Immm Sr2PdO3(001) on P-3m1 Ac2O3(0001) by r²SCAN+rVV10 => work of separation 1.21 J/m², shortest distance across 2.44 Å, interface dipole -1.61 eV
SiGe(110) deposited on PdSe2(001) by r²SCAN+rVV10 => work of separation 0.812 J/m², shortest distance across 2.39 Å, interface dipole -0.0580 eV
Pd(110) deposited on Mg3P2(110) by r²SCAN+rVV10 (remark: this method failed a lab check: work of separation) => work of separation 3.08 J/m²
Cu(100) deposited on GaF3(01-12) by r²SCAN+rVV10 (remark: this method failed a lab check: work of separation) => work of separation 0.560 J/m²
PbI2(0001) [4H polytype] deposited on TeO2(110), lattice match 2 by r²SCAN+rVV10 => work of separation 0.153 J/m², shortest distance across 3.51 Å, interface dipole -0.0171 eV
Mg(0001) deposited on PtSe2(0001) by r²SCAN+rVV10 => work of separation 0.774 J/m², shortest distance across 2.65 Å, contact potential -1.08 eV
Cs2TeCl6(100) deposited on SrMoO4(001) by r²SCAN+rVV10 => work of separation 0.235 J/m², shortest distance across 3.04 Å, interface dipole -0.949 eV
Ag(111) deposited on Ti2C(100), lattice match 3 by r²SCAN+rVV10 => work of separation 2.11 J/m², shortest distance across 2.34 Å, contact potential 0.620 eV
Pb2ZrTiO6(110) [perovskite (100)] deposited on SiGe(110) by r²SCAN+rVV10 => work of separation 1.21 J/m², shortest distance across 1.64 Å, interface dipole -1.94 eV
Pt(111) deposited on NbB2(0001), lattice match 3 by r²SCAN+rVV10 => work of separation 5.75 J/m², shortest distance across 2.52 Å, contact potential 1.15 eV
TiSi2(010) (Cmcm) deposited on ScBO3(10-14) by r²SCAN+rVV10 (remark: this method failed a lab check: work of separation) => work of separation 1.15 J/m²
InGaN2(100) [wurtzite (11-20)] deposited on CsF(110) by r²SCAN+rVV10 => work of separation 0.843 J/m², shortest distance across 2.15 Å, interface dipole 2.85 eV
Fm-3m CaF2(111) on Cm ScAl3N4(010) [wurtzite (11-20)] by r²SCAN+rVV10 => work of separation 1.01 J/m², shortest distance across 1.77 Å, interface dipole -0.684 eV
TiSb2(101) deposited on Na2Te(110) by r²SCAN+rVV10 (remark: this method failed a lab check: work of separation) => work of separation 0.667 J/m²
CuS2(100) deposited on CaSe(100) by r²SCAN+rVV10 (remark: this method failed a lab check: work of separation) => work of separation 0.675 J/m²
Im-3m W(110) on Pnma Ni2Si(100) by r²SCAN+rVV10 => work of separation 4.83 J/m², shortest distance across 2.37 Å, contact potential 0.418 eV
Au(100) deposited on V3Ge(100) by r²SCAN+rVV10 => work of separation 3.43 J/m², shortest distance across 2.59 Å, contact potential 1.40 eV
rhombohedral LaAlO3(11-20) deposited on MnTiO3(10-14) by r²SCAN+rVV10 => work of separation 1.93 J/m², shortest distance across 1.91 Å, interface dipole -0.372 eV
Fm-3m KCl(110) on I-42d AgInSe2(101) by r²SCAN+rVV10 => work of separation 0.294 J/m², shortest distance across 2.55 Å, interface dipole -0.924 eV
Fm-3m CaO(100) on Pnna GeAsSe(001) by r²SCAN+rVV10 => work of separation 0.346 J/m², shortest distance across 2.99 Å, interface dipole -0.475 eV
Cmcm YGe3(001) on F-43m BAs(111)B by r²SCAN+rVV10 (remark: this method failed a lab check: work of separation) => work of separation 1.79 J/m²
Fm-3m TaC(100) on R-3m CaCN2(01-12) by r²SCAN+rVV10 (remark: this method failed a lab check: work of separation) => work of separation 0.800 J/m²
P-3m1 La2O3(0001) on P63/mmc Al5C3N(0001) by r²SCAN+rVV10 => work of separation 0.795 J/m², shortest distance across 1.92 Å, interface dipole -0.348 eV
NiAl(110) deposited on CaO(100) by r²SCAN+rVV10 (remark: this method failed a lab check: work of separation) => work of separation 0.848 J/m²
Fm-3m ScSb(100) on Fm-3m CaSe(100) by r²SCAN+rVV10 (remark: this method failed a lab check: work of separation) => work of separation 1.13 J/m²
SnO2(110) deposited on ScVO4(100) by r²SCAN+rVV10 => work of separation 1.45 J/m², shortest distance across 2.04 Å, interface dipole 0.664 eV
LaYO3(110) deposited on BiNbO4(010) by r²SCAN+rVV10 => work of separation 1.25 J/m², shortest distance across 2.14 Å, interface dipole -1.61 eV
FeNi3(110) deposited on AlN(11-20) by r²SCAN+rVV10 (remark: this method failed a lab check: work of separation) => work of separation 2.42 J/m²
BaF2(111) deposited on K2S(111) by r²SCAN+rVV10 => work of separation 0.225 J/m², shortest distance across 2.64 Å, interface dipole 0.292 eV
NaCl(110) deposited on Rb2ZnCl4(001) by r²SCAN+rVV10 => work of separation 0.380 J/m², shortest distance across 2.67 Å, interface dipole 0.738 eV
Cr(100) deposited on BaZrO3(100) by r²SCAN+rVV10 (remark: this method failed a lab check: work of separation) => work of separation 2.59 J/m²
Fm-3m AcH2(111) on P-3m1 MgCl2(0001) by r²SCAN+rVV10 (remark: this method failed a lab check: work of separation) => work of separation 0.201 J/m²